First-principles data

At the TASK level, W on In's site with added H near the interface of amorphous Al2O3 on bixbyite In2O3(001) (0.9 Å into the bixbyite In2O3 from interface 1) (remark: one site in one model; one charge is only metastable; the passivant doesn't stay bonded at the defect; its depth differs with its charge; the same calculation in HSE06 missed its lab check) shows a transition level above valence band of bixbyite In2O3 (+3/+2) of 3.21 eV.